Relaxed structures from a DFT study of these cases:
- C on O's site with added H near the interface of amorphous HfO2 on amorphous In3GaZn2O8
- C on O's site near the interface of amorphous HfO2 on amorphous In3GaZn2O8

They can include metastable forms and reference structures, such as a clean host or a free molecule. Learned potentials proposed many of the starting structures, and made any amorphous part.

A periodic cell (CGa10Hf40In30O159Zn20, charge -2), relaxed in r2SCAN:
260
Lattice="11 0 0 0 11 0 0 0 26.6804" pbc="T T T"
O 4.318 5.726 0.286
In 1.73 9.258 0.277
O 5.087 10.977 0.466
Ga 0.804 4.096 0.737
O 3.488 8.252 0.689
O 10.436 5.36 0.822
In 9.594 1.836 0.965
Zn 5.077 1.852 1.084
O 0.435 7.728 1.084
O 6.986 5.293 1.407
Zn 6.899 7.387 1.412
O 8.849 7.337 1.523
O 7.39 9.665 1.461
In 9.601 9.371 1.803
O 0.547 2.614 1.873
O 0.691 10.182 1.884
O 1.922 5.051 1.964
In 4.856 9.505 1.966
In 1.822 0.957 2.088
In 3.675 6.481 2.097
In 8.874 5.25 2.318
Zn 7.234 0.375 2.395
O 3.561 2.145 2.393
Ga 0.757 6.468 2.424
O 9.233 0.382 2.468
O 6.414 2.231 2.521
Zn 5.967 4.09 2.495
O 9.112 3.18 2.739
O 5.392 7.595 2.725
O 3.127 10.402 2.92
Zn 3.034 3.783 3.295
O 2.148 7.344 3.279
O 4.601 5.002 3.444
O 10.512 5.879 3.631
O 5.774 10.668 3.561
In 1.546 9.242 3.74
Zn 4.267 0.867 3.814
O 10.271 9.04 3.877
Zn 7.76 2.426 3.998
In 10.985 3.394 3.973
O 0.722 1.253 4.2
O 7.877 5.566 4.222
In 9.961 0.094 4.514
In 5.781 6.548 4.658
In 9.249 7.339 4.694
O 1.87 3.89 4.8
O 7.289 8.059 4.843
O 8.012 0.663 4.945
In 6.659 9.902 5.344
O 3.534 1.317 5.484
O 9.792 3.65 5.636
O 7.054 3.059 5.714
O 3.862 6.866 5.664
O 1.893 9.238 5.786
Ga 8.082 4.626 5.872
In 1.571 1.198 6.196
In 2.633 5.224 6.217
O 6.328 5.486 6.376
O 4.772 9.661 6.364
O 10.729 0.019 6.491
Ga 3.393 8.408 6.542
O 9.909 7.905 6.58
Ga 4.27 0.368 6.9
Zn 5.5 3.542 6.885
In 7.638 1.379 6.995
Zn 0.349 9.13 6.964
O 7.513 10.294 7.217
O 5.572 1.522 7.438
O 3.829 4.189 7.522
O 8.826 5.264 7.481
O 1.03 5.515 7.462
In 10.609 3.952 7.651
O 2.751 0.279 7.915
O 0.899 2.243 7.923
Ga 9.177 6.998 7.963
O 9.123 2.297 8.078
Zn 6.369 6.025 8.188
O 2.9 8.022 8.285
In 10.372 0.546 8.515
O 6.345 4.051 8.812
O 7.564 7.484 8.785
O 0.533 9.714 8.848
Zn 1.511 6.675 8.973
In 7.054 9.581 9.091
Zn 2.202 1.858 9.335
O 10.453 6.973 9.308
Zn 5.443 1.223 9.443
In 2.669 9.73 9.513
O 7.324 1.146 9.64
In 4.325 4.412 9.57
O 5 10.268 9.591
In 8.05 3.343 9.724
O 9.084 9.954 9.72
O 10.093 4.218 9.793
O 4.032 2.387 9.9
O 5.3 6.376 9.87
Ga 10.552 8.745 10.23
O 2.666 5.607 10.26
O 10.522 1.128 10.475
O 1.387 8.01 10.707
O 2.396 0.375 10.776
Ga 9.823 5.848 10.811
In 7.038 6.96 11.043
In 8.589 0.507 11.162
O 1.707 2.898 11.197
O 8.05 5.162 11.239
In 3.802 7.115 11.17
O 6.7 9.012 11.223
O 9.187 7.595 11.343
In 10.668 2.982 11.519
Ga 5.184 10.047 11.541
O 8.603 2.595 11.677
O 3.6 9.069 11.695
Zn 0.805 0.336 11.813
In 3.621 1.881 11.946
O 5.505 0.819 12.094
O 4.049 4.038 12.117
In 2.067 4.733 12.133
O 10.818 9.663 12.052
O 10.941 5.204 12.183
O 5.431 6.636 12.626
In 1.357 8.325 12.78
Zn 7.989 3.891 12.967
In 9.143 8.8 13.049
O 8.165 10.77 13.036
O 10.876 1.466 13.134
Ga 5.131 4.901 13.32
O 2.538 6.551 13.252
O 2.714 1.026 13.651
O 5.271 9.898 13.712
O 10.703 7.497 13.876
C 6.39 3.579 13.974
O 1.281 3.889 14.015
Zn 5.851 8.035 13.955
Hf 6.453 0.497 14.082
O 7.725 7.845 14.118
Hf 0.023 5.577 14.344
Zn 3.423 10.322 14.316
O 5.635 2.341 14.41
O 9.259 4.61 14.366
Zn 9.739 0.711 14.62
Hf 1.174 1.988 14.686
O 2.216 8.768 14.668
O 4.344 5.35 15.089
Hf 3.133 6.987 15.336
O 8.059 0.455 15.425
O 0.424 10.922 15.368
Zn 8.423 6.839 15.513
O 10.371 2.425 15.636
O 4.877 8.052 15.66
Hf 5.827 4.05 15.942
O 1.508 5.899 15.86
O 5.761 0.056 16.161
O 10.029 5.989 16.238
O 7.082 5.569 16.275
O 3.075 10.614 16.257
O 2.336 2.172 16.352
Hf 9.224 3.899 16.365
O 7.446 2.855 16.558
Hf 1.303 9.746 16.664
O 7.619 8.011 17.034
Hf 4.183 1.011 17.142
Hf 5.793 9.041 17.146
O 4.588 3.058 17.194
Hf 7.745 0.983 17.335
O 2.473 7.845 17.313
O 10.762 8.313 17.379
O 0.087 4.115 17.573
Hf 0.631 6.443 17.639
O 9.459 10.734 17.681
Hf 1.932 3.302 17.917
O 8.624 4.73 18.179
Hf 7.131 6.109 18.24
O 9.219 2.101 18.301
Hf 9.016 8.871 18.337
O 5.298 7.578 18.405
O 5.944 1.274 18.476
O 4.416 10.108 18.457
O 7.182 10.062 18.504
O 1.271 10.724 18.477
O 2.157 5.175 18.711
O 3.301 1.961 18.84
O 5.804 4.829 18.81
O 0.836 2.18 19.17
Hf 10.449 0.607 19.258
Hf 3.551 8.225 19.35
Hf 5.211 3.053 19.408
Hf 10.001 3.714 19.426
O 10.665 5.91 19.483
O 8.332 7.246 19.481
O 1.459 7.757 19.748
O 9.977 9.525 20.015
Hf 5.899 10.758 20.067
Hf 2.454 0.715 20.196
O 6.795 2.663 20.504
Hf 1.504 5.804 20.616
O 3.622 6.637 20.597
O 9.774 1.989 20.738
O 8.648 4.576 20.67
O 2.69 9.738 20.735
O 4.51 1.067 20.794
O 5.045 9.095 20.865
O 0.598 0.219 21.046
O 4.269 3.779 21.085
O 0.419 4.05 21.051
Hf 9.284 6.385 21.125
Hf 0.672 9.098 21.207
O 7.346 10.737 21.385
O 2.262 1.995 21.766
O 0.085 7.016 21.873
Hf 7.518 3.576 22.047
Hf 0.25 2.202 22.131
O 8.037 7.651 22.078
Hf 4.367 5.555 22.199
O 6.386 5.272 22.323
O 2.248 5.688 22.497
Hf 4.151 2.205 22.648
Hf 3.893 9.165 22.595
Hf 8.218 9.568 22.654
O 1.956 8.599 22.818
O 10.226 9.412 22.801
O 8.815 5.346 23.041
O 4.14 0.07 23.111
O 6.197 2.411 23.23
O 4.809 7.404 23.233
O 8.951 2.63 23.278
O 4.028 4.101 23.586
O 0.576 0.714 23.734
O 0.453 3.308 23.827
Hf 7.241 6.63 23.792
Hf 1.338 6.9 23.823
O 7.263 8.693 24.227
O 8.627 10.95 24.218
O 3.238 1.905 24.564
Hf 9.724 4.235 24.567
Hf 7.532 1.715 24.664
Hf 10.499 10.263 24.716
O 3.772 9.211 24.828
O 6.128 0.215 24.872
O 10.92 5.935 24.868
O 5.75 5.8 24.963
O 2.802 6.317 25.002
O 0.584 8.518 25.229
Hf 4.115 0.145 25.252
Hf 1.167 1.895 25.294
O 8.003 3.546 25.442
O 8.409 6.286 25.43
Hf 3.843 4.29 25.571
Hf 4.48 7.386 25.592
Hf 7.251 9.923 26.081
O 10.838 0.558 26.213
O 10.565 3.093 26.163
O 9.263 9.163 26.189
O 5.274 3.125 26.327
O 2.132 3.548 26.258
Zn 6.712 4.679 26.3
Hf 10.02 7.128 26.345
O 2.377 0.319 26.455
O 6.072 8.26 26.502
O 7.928 0.979 26.588

A periodic cell (CGa10Hf40In30O159Zn20, charge -1, net moment 1 μB), relaxed in r2SCAN:
260
Lattice="11 0 0 0 11 0 0 0 26.6804" pbc="T T T"
O 4.33 5.742 0.324
In 1.718 9.25 0.253
O 5.06 0.007 0.513
Ga 0.829 4.084 0.743
O 3.462 8.258 0.731
O 10.5 5.394 0.907
In 9.614 1.834 0.955
Zn 5.074 1.872 1.086
O 0.392 7.787 1.12
O 7.002 5.294 1.428
Zn 6.898 7.385 1.42
O 7.411 9.657 1.477
O 8.843 7.335 1.574
In 9.608 9.382 1.793
O 0.58 2.613 1.911
O 0.699 10.212 1.895
In 1.878 0.954 1.991
O 1.936 5.049 1.981
In 4.866 9.501 1.957
In 3.659 6.501 2.116
Zn 7.223 0.416 2.292
In 8.881 5.258 2.346
O 3.572 2.157 2.416
Ga 0.729 6.457 2.397
O 9.234 0.4 2.478
O 6.428 2.269 2.527
Zn 5.933 4.111 2.466
O 9.14 3.192 2.767
O 5.386 7.602 2.756
O 3.133 10.412 2.928
Zn 3.036 3.795 3.297
O 2.11 7.338 3.287
O 4.606 5.016 3.468
O 5.793 10.701 3.539
O 10.506 5.923 3.658
In 1.537 9.249 3.692
Zn 4.256 0.853 3.829
O 10.266 9.083 3.881
Zn 7.752 2.442 3.998
In 0.012 3.382 3.982
O 0.712 1.265 4.24
O 7.891 5.607 4.245
In 9.954 0.125 4.511
In 5.792 6.578 4.668
In 9.252 7.368 4.682
O 1.874 3.952 4.793
O 7.302 8.104 4.83
O 8.02 0.696 4.958
In 6.661 9.945 5.324
O 3.532 1.352 5.487
O 9.816 3.672 5.631
O 3.857 6.924 5.638
O 7.074 3.096 5.718
O 1.871 9.313 5.739
Ga 8.1 4.656 5.881
In 1.574 1.128 6.209
In 2.654 5.269 6.222
O 4.763 9.72 6.307
O 6.346 5.541 6.389
O 10.691 0.025 6.494
Ga 3.379 8.477 6.504
O 9.919 7.929 6.555
Ga 4.29 0.417 6.91
Zn 5.527 3.591 6.918
In 7.647 1.404 7.01
Zn 0.355 9.147 6.976
O 7.48 10.326 7.206
O 5.588 1.571 7.438
O 3.866 4.278 7.532
O 8.858 5.313 7.459
O 1.059 5.559 7.463
In 10.643 3.989 7.641
O 2.762 0.278 7.892
O 0.914 2.26 7.881
Ga 9.176 7.055 7.961
O 9.137 2.328 8.064
Zn 6.378 6.084 8.21
O 2.884 8.086 8.23
In 10.38 0.569 8.535
O 6.369 4.083 8.804
O 7.572 7.564 8.767
O 0.557 9.753 8.829
Zn 1.542 6.721 8.995
In 7.071 9.685 9.132
Zn 2.205 1.893 9.311
O 10.467 7.031 9.282
Zn 5.472 1.295 9.48
In 2.704 9.748 9.544
O 7.351 1.116 9.641
In 4.347 4.47 9.61
O 5.014 10.352 9.625
In 8.091 3.398 9.696
O 9.121 10.011 9.709
O 10.141 4.266 9.751
O 4.034 2.441 9.862
O 5.335 6.427 9.884
Ga 10.576 8.803 10.241
O 2.697 5.676 10.28
O 10.563 1.176 10.471
O 2.392 0.437 10.723
O 1.398 8.057 10.684
Ga 9.86 5.909 10.779
O 8.082 5.245 11.137
In 7.075 7.057 11.066
In 8.639 0.56 11.215
O 1.745 2.988 11.169
In 3.862 7.143 11.25
O 6.719 9.109 11.241
O 9.223 7.661 11.338
In 10.7 3.038 11.505
O 8.623 2.674 11.615
Ga 5.206 10.149 11.623
O 3.625 9.126 11.657
Zn 0.857 0.38 11.862
In 3.575 1.944 11.921
O 4.127 4.113 12.078
O 10.867 9.7 12.06
O 5.471 0.969 12.157
In 2.102 4.789 12.17
O 10.937 5.235 12.165
O 5.505 6.701 12.634
In 1.366 8.343 12.777
Zn 7.971 4.038 12.856
O 10.846 1.54 13.091
In 9.171 8.826 13.091
O 8.277 10.791 13.077
O 2.634 6.624 13.188
Ga 5.25 4.933 13.304
O 2.574 0.993 13.543
O 5.279 10.042 13.698
C 6.413 3.418 13.8
O 10.728 7.489 13.857
O 1.245 3.927 13.985
Zn 5.897 8.187 13.963
O 7.74 7.78 14.073
Hf 6.299 0.809 14.225
Zn 3.401 10.384 14.32
O 9.136 4.636 14.364
Hf 10.943 5.568 14.358
Zn 9.679 0.705 14.491
Hf 1.112 2.014 14.698
O 2.228 8.778 14.668
O 4.341 5.31 14.991
O 4.899 1.877 15.278
Hf 3.152 6.989 15.319
O 0.385 10.934 15.345
O 7.995 0.691 15.354
Zn 8.246 6.69 15.509
O 10.336 2.465 15.59
O 4.883 8.039 15.632
O 1.473 5.941 15.806
Hf 5.652 3.857 15.862
O 9.963 5.943 16.237
O 2.314 2.241 16.306
O 6.903 5.43 16.322
O 3.075 10.625 16.281
O 5.904 10.835 16.266
Hf 9.158 3.866 16.394
O 7.331 2.851 16.58
Hf 1.284 9.73 16.628
Hf 4.231 1.067 16.995
O 7.604 7.941 17.029
Hf 5.793 8.971 17.181
Hf 7.705 0.928 17.318
O 2.486 7.829 17.302
O 4.418 3.429 17.423
O 10.762 8.284 17.358
O 0.117 4.114 17.57
Hf 0.611 6.398 17.622
O 9.412 10.689 17.638
Hf 2.023 3.309 17.924
O 9.222 2.087 18.235
O 8.607 4.686 18.2
Hf 7.048 6.033 18.289
Hf 9.002 8.812 18.322
O 5.892 1.284 18.406
O 5.259 7.427 18.406
O 1.235 10.68 18.449
O 4.438 9.965 18.509
O 7.185 10.008 18.566
O 2.133 5.212 18.719
O 3.305 1.855 18.757
O 0.856 2.155 19.148
Hf 10.444 0.578 19.2
O 5.932 4.829 19.273
Hf 3.538 8.166 19.308
Hf 10.024 3.685 19.401
Hf 5.184 3.022 19.461
O 10.64 5.887 19.497
O 8.296 7.194 19.477
O 1.434 7.739 19.748
O 9.968 9.488 19.99
Hf 2.445 0.67 20.144
Hf 5.877 10.724 20.061
O 6.775 2.493 20.543
Hf 1.484 5.797 20.624
O 3.586 6.618 20.642
O 9.776 1.952 20.697
O 8.685 4.507 20.718
O 2.678 9.705 20.734
O 4.48 1.046 20.782
O 5.058 9.067 20.914
O 0.579 0.189 21.011
O 0.442 4.007 21.043
O 4.216 3.715 21.133
Hf 9.258 6.353 21.108
Hf 0.655 9.076 21.187
O 7.305 10.701 21.421
O 2.252 1.93 21.756
O 0.055 6.989 21.885
Hf 7.48 3.51 22.013
Hf 0.256 2.163 22.075
O 8.006 7.621 22.092
Hf 4.356 5.519 22.193
O 6.372 5.221 22.368
O 2.23 5.649 22.525
Hf 3.874 9.138 22.575
Hf 4.122 2.162 22.652
Hf 8.177 9.534 22.67
O 1.927 8.572 22.824
O 10.19 9.406 22.805
O 4.153 0.031 23.13
O 8.815 5.35 23.081
O 6.167 2.38 23.276
O 8.896 2.603 23.284
O 4.767 7.376 23.275
O 4.013 4.076 23.617
O 0.574 0.679 23.73
O 0.416 3.261 23.819
Hf 7.236 6.591 23.795
Hf 1.328 6.872 23.817
O 7.244 8.651 24.27
O 8.591 10.918 24.268
Hf 9.709 4.21 24.544
O 3.202 1.853 24.568
Hf 7.506 1.709 24.68
Hf 10.488 10.252 24.693
O 6.114 0.193 24.921
O 10.909 5.913 24.899
O 3.711 9.201 24.874
O 5.742 5.797 24.998
O 2.78 6.309 25.052
O 0.562 8.505 25.242
Hf 4.106 0.123 25.261
Hf 1.155 1.899 25.264
O 8.03 3.514 25.493
O 8.386 6.275 25.488
Hf 3.851 4.313 25.588
Hf 4.465 7.384 25.591
Hf 7.262 9.898 26.081
O 10.826 0.571 26.206
O 10.585 3.126 26.203
O 9.27 9.151 26.22
O 2.155 3.517 26.275
Zn 6.745 4.692 26.303
O 5.284 3.149 26.356
Hf 10.013 7.116 26.351
O 2.37 0.317 26.509
O 7.909 0.97 26.649
O 6.023 8.294 26.566

A periodic cell (CGa10Hf40In30O159Zn20, charge -1, net moment 1 μB), relaxed in r2SCAN:
260
Lattice="11 0 0 0 11 0 0 0 26.6804" pbc="T T T"
O 4.361 5.682 0.334
In 1.746 9.22 0.29
O 5.095 10.937 0.481
Ga 0.823 4.054 0.732
O 3.496 8.211 0.727
In 9.608 1.801 0.938
O 10.481 5.344 0.865
Zn 5.087 1.809 1.073
O 0.441 7.711 1.1
O 6.996 5.245 1.412
Zn 6.912 7.343 1.42
O 8.861 7.308 1.534
O 7.43 9.641 1.475
In 9.636 9.355 1.801
O 0.552 2.579 1.864
O 0.724 10.148 1.911
O 1.933 5 1.995
In 4.87 9.468 1.974
In 1.838 0.924 2.074
In 3.677 6.449 2.119
In 8.884 5.242 2.319
Zn 7.261 0.346 2.399
O 3.562 2.128 2.379
Ga 0.763 6.432 2.418
O 9.266 0.371 2.463
O 6.402 2.208 2.518
Zn 5.936 4.072 2.493
O 9.128 3.175 2.727
O 5.409 7.562 2.745
O 3.149 10.375 2.952
Zn 3.031 3.738 3.328
O 2.15 7.291 3.32
O 4.59 4.978 3.491
O 10.529 5.86 3.648
O 5.799 10.636 3.569
Zn 4.306 0.859 3.779
In 1.593 9.204 3.793
Zn 7.769 2.424 3.943
In 10.979 3.41 3.943
O 10.309 9.044 3.885
O 0.735 1.289 4.194
O 7.895 5.611 4.205
In 10.011 0.097 4.517
In 5.798 6.569 4.656
In 9.277 7.355 4.688
O 8.047 0.665 4.897
O 1.863 3.823 4.866
O 7.31 8.064 4.903
O 3.576 1.395 5.425
In 6.675 9.909 5.366
O 7.079 3.095 5.641
O 9.821 3.737 5.638
Ga 8.1 4.667 5.841
O 3.922 6.913 5.755
O 1.926 9.158 5.859
In 1.601 1.446 6.163
In 2.643 5.282 6.168
O 6.333 5.483 6.349
O 4.792 9.725 6.43
O 10.795 0.129 6.509
O 9.909 8.03 6.551
Ga 3.45 8.44 6.652
Ga 4.286 0.463 6.848
Zn 5.5 3.588 6.81
In 7.667 1.432 6.892
Zn 0.356 9.238 6.98
O 7.552 10.374 7.209
O 5.609 1.583 7.416
O 8.81 5.4 7.449
O 1.062 5.667 7.423
O 3.794 4.17 7.457
In 10.64 4.101 7.613
O 2.762 0.471 7.856
O 0.901 2.396 7.93
Ga 9.105 7.174 7.919
O 9.131 2.346 8.007
Zn 6.471 6.086 8.137
In 10.399 0.636 8.538
O 3.019 8.132 8.485
O 6.342 4.064 8.72
O 7.509 7.69 8.733
O 0.585 9.8 8.893
Zn 1.431 6.762 8.978
In 7.061 9.834 9.129
O 10.393 7.128 9.252
Zn 5.445 1.413 9.415
Zn 2.183 2.109 9.363
In 2.7 10.034 9.441
In 8.107 3.394 9.537
In 4.351 4.517 9.46
O 7.308 1.128 9.691
O 10.175 4.318 9.739
O 5.333 6.455 9.745
O 4.935 10.477 9.668
O 9.117 10.072 9.771
O 4.043 2.542 9.966
O 2.701 5.66 10.226
Ga 10.55 8.855 10.274
O 10.481 1.265 10.494
O 8.008 5.399 10.707
Ga 9.844 5.991 10.703
In 3.74 7.415 10.672
O 2.344 0.589 10.754
O 1.272 7.89 10.774
In 6.987 7.201 10.97
O 1.699 3.087 11.208
O 6.646 9.231 11.239
In 8.589 0.625 11.268
O 9.141 7.693 11.37
In 10.646 3.114 11.523
O 8.513 2.803 11.58
O 3.494 9.201 11.648
Ga 5.106 10.234 11.618
Zn 0.795 0.448 11.86
In 3.557 2.019 12.001
In 2.112 4.895 12.134
O 10.833 9.753 12.073
O 10.737 5.259 12.222
O 5.455 1.012 12.306
O 4.072 4.096 12.331
Zn 7.803 4.407 12.3
O 5.257 6.802 12.502
In 1.363 8.412 12.795
O 10.779 1.591 13.104
In 9.114 8.858 13.114
O 8.184 10.872 13.179
Ga 5.044 5.183 13.422
O 2.22 6.552 13.46
O 2.505 1.046 13.579
O 5.135 9.992 13.708
C 6.846 4.468 13.877
O 10.661 7.643 13.931
Zn 5.699 8.147 13.873
O 1.221 3.993 13.973
O 7.575 7.92 14.062
Hf 6.306 0.572 14.272
Hf 0.071 5.727 14.317
Zn 3.298 10.443 14.345
Zn 9.634 0.794 14.562
Hf 1.068 2.13 14.69
O 7.316 3.534 14.749
O 2.166 8.848 14.745
O 4.13 5.323 15.108
O 5.068 1.992 15.154
O 9.386 5.367 15.278
O 0.319 0.03 15.424
Zn 7.901 6.653 15.4
Hf 3.033 7.036 15.422
O 7.963 0.883 15.493
O 10.26 2.602 15.508
O 4.826 8.01 15.644
Hf 5.578 3.936 15.923
O 1.26 6.102 15.946
O 5.844 10.791 16.216
O 2.346 2.341 16.253
O 3.026 10.711 16.317
Hf 8.85 3.681 16.404
O 6.692 5.504 16.483
Hf 1.224 9.794 16.631
Hf 4.223 1.159 16.91
O 7.622 7.919 17.027
O 7.037 2.856 17.078
Hf 5.773 8.906 17.192
Hf 7.619 0.916 17.449
O 2.537 7.804 17.385
O 10.751 8.221 17.37
O 4.377 3.463 17.463
O 0.246 4.28 17.596
O 9.378 10.705 17.701
Hf 2.058 3.357 17.932
Hf 0.83 6.501 17.906
O 8.747 4.852 18.032
O 9.249 2.165 18.125
Hf 9.003 8.794 18.34
O 5.745 1.144 18.424
Hf 7.053 6.039 18.408
O 5.311 7.374 18.459
O 4.443 9.842 18.519
O 1.207 10.692 18.454
O 7.156 9.983 18.557
O 3.279 1.798 18.7
O 2.272 5.21 18.849
O 0.839 2.199 19.097
Hf 10.45 0.609 19.199
Hf 10.095 3.746 19.332
O 5.99 4.779 19.368
Hf 3.6 8.127 19.406
Hf 5.219 2.97 19.466
O 8.328 7.218 19.527
O 10.688 5.9 19.568
O 1.475 7.678 19.747
O 10.008 9.458 19.986
Hf 2.445 0.667 20.147
Hf 5.833 10.662 20.072
O 6.835 2.382 20.459
O 9.77 1.988 20.638
O 8.649 4.521 20.584
O 2.662 9.699 20.733
O 4.463 1.017 20.775
Hf 1.53 5.744 20.763
O 3.612 6.597 20.755
O 5.032 8.997 20.924
O 0.562 0.197 21.002
O 4.264 3.666 21.14
O 0.438 3.998 21.05
Hf 9.294 6.317 21.158
Hf 0.657 9.071 21.21
O 7.29 10.618 21.4
O 2.241 1.929 21.746
Hf 7.544 3.44 21.933
O 0.111 6.96 21.921
Hf 0.227 2.135 22.094
O 8.033 7.577 22.108
Hf 4.427 5.461 22.252
O 6.432 5.149 22.37
O 2.269 5.587 22.616
Hf 3.885 9.081 22.628
Hf 4.131 2.118 22.662
Hf 8.191 9.495 22.674
O 1.949 8.543 22.83
O 10.216 9.373 22.789
O 8.872 5.293 23.015
O 4.152 10.989 23.117
O 6.205 2.324 23.178
O 8.953 2.558 23.212
O 4.824 7.326 23.293
O 4.058 4.016 23.637
O 0.569 0.656 23.716
O 0.448 3.238 23.804
Hf 7.264 6.544 23.805
Hf 1.361 6.857 23.881
O 8.62 10.89 24.226
O 7.265 8.615 24.265
Hf 9.737 4.183 24.535
Hf 7.525 1.662 24.628
O 3.212 1.81 24.559
Hf 10.501 10.214 24.706
O 6.126 0.164 24.883
O 10.938 5.874 24.898
O 3.761 9.148 24.857
O 5.769 5.745 25
O 2.811 6.281 25.088
O 0.587 8.473 25.245
Hf 4.116 0.082 25.263
Hf 1.169 1.853 25.27
O 8.014 3.488 25.394
O 8.437 6.209 25.438
Hf 3.859 4.265 25.608
Hf 4.511 7.337 25.616
Hf 7.268 9.887 26.093
O 10.845 0.52 26.199
O 10.575 3.075 26.159
O 9.278 9.119 26.198
O 5.289 3.078 26.327
O 2.147 3.492 26.258
Zn 6.745 4.603 26.308
Hf 10.033 7.087 26.354
O 2.385 0.269 26.482
O 7.933 0.948 26.579
O 6.07 8.244 26.553
